Simulation summary

(RPA+rSE)@PBEsol//r2SCAN+rVV10 run on hydroxylated monoclinic ZrO2 (001) slab, 7.5 bridging OH per nm², 5.6 OH per nm² replaced by Br, reaction OH(surface) + HBr(g) → Br(surface) + H2O(g), lateral cell area of 1.07 nm² (remark: not checked against measurements; rSE may overbind here) finished: coverage-averaged reaction energy, 0 → this coverage = 0.07 eV